Calculated properties

Crystal; Symmetry; Case; Functional; Remark; Result; measured
rocksalt titanium nitride; Fm-3m; -; PBE; without LO-TO splitting; ω_max(Γ) 507 cm^-1; -
Co3NiSi8; Cmmm; -; PBE; -; volume 13.0 Å³/atom; -
Hg3SeTe5Zn3; P3m1; -; HSE06; -; theoretical minimum direct band gap 0.527 eV; -
GeSc3Sn; Pm-3m; -; PBE; without LO-TO splitting; ω_max(Γ) 377 cm^-1; -
Pt2Se6Zr; P-3m1; -2.4% (0001) biaxial strain; rev-vdW-DF2; -; "lattice parameter along the a axis 3.670 angstrom; lattice parameter c 16.84 angstrom; crystal density 8.077 g/cm^3; mean nearest-neighbor separation 2.570 angstrom; shortest bond length from Pt to its first coordination sphere 2.510 angstrom; longest Pt–X distance (X = first-shell neighbor) 2.519 angstrom"; -
AlGaN2; P3m1; -; PBE; -; volume 11.2 Å³/atom; -
O5SbTa; I4mm; -; HSEsol; -; theoretical minimum direct band gap 3.574 eV; -
BiGeSbTe4; R3m; shear strain of +4.5% between the [1-100] and [11-20] directions; rev-vdW-DF2; -; "mean nearest-neighbor separation 2.986 angstrom; shortest bond length from Sb to its first coordination sphere 3.010 angstrom; longest Sb–X distance (X = first-shell neighbor) 3.181 angstrom"; -
GeO8Si3; Pmmm; uniaxial strain ε = +0.5% along [100]; r2SCAN; -; volume 8.2 Å³/atom; -
YScAl4N6; Cm; -1.5% biaxial strain in the (001) plane; r2SCAN; -; theoretical bandgap 1.88 eV; -
C7Ta4Ti2W; Cm; -1.6% (001) biaxial strain; PBE; -; "strain energy 11.35 meV per atom; average in-plane normal stress (+ tensile, − compressive) -10.59 GPa"; -
CdHgMgS3; P3m1; -; r2SCAN+rVV10; -; "stiffness matrix element C33 95.64 GPa; stiffness matrix element C44 14.06 GPa; Poisson's ratio νH in the Hill approximation 0.378; polycrystalline P-wave velocity 4.123 km s⁻¹; isotropic aggregate VS 1.824 km s⁻¹; Debye temperature ΘD from the average sound velocity 211.3 K"; -
wurtzite AlP; P63mc; -; r2SCAN+D3(BJ); -; volume 20.3 Å³/atom; -
In2GaAlN4; I-4; -1.5% biaxial strain in the (001) plane; PBEsol; -; "lattice parameter along the a axis 4.661 angstrom; lattice parameter c 9.451 angstrom; crystal density 6.184 g/cm^3; mean nearest-neighbor separation 1.964 angstrom; shortest bond length from Al to its first coordination sphere 1.893 angstrom; longest Al–X distance (X = first-shell neighbor) 1.893 angstrom"; -
TaWMo2Se8; Pmm2; +2.25% shear strain between [100] and [001]; PBE+D3(BJ); doubtful; density of states N(E) averaged over approximately EF ± 0.4 eV 0.274 states/eV per atom; -
cubic SrTiO3; Pm-3m; +2.4% uniaxial strain along [111], other dimensions held; GW (G0W0 from PBEsol); -; theoretical bandgap 3.25 eV; unstrained SrTiO3 (cubic perovskite, Pm-3m): band gap 3.2 eV